First-principles data

At the TASK level, an O vacancy near the interface of amorphous HfO2 on monolayer WSe2 (2.0 Å into the amorphous HfO2 from interface 1, at a site bonded to 3 Hf) (remark: one site in one model; one charge is only metastable; the same calculation in HSE06 missed its lab check) shows a trap level Et(+1/0) measured from EV of the WSe2 monolayer of 1.75 eV.